Computed values

solid C8H20Sb2 (SMILES C[CH2][Sb]([CH2]C)[Sb]([CH2]C)[CH2]C), molecular crystal, sp. gr. P21/c, Z(primitive) = 4 by rev-vdW-DF2 (remark: the crystal's bond lengths may be wrong, to judge by measurements; the crystal's structure is less sure, from a coarse mesh) => mean Sb-Sb bond length 3.045 Å, mean Sb-C bond length 2.216 Å, shortest intermolecular Sb-Sb contact 3.07 Å, shortest intermolecular Sb-C contact 3.71 Å, shortest intermolecular Sb-H contact 3.20 Å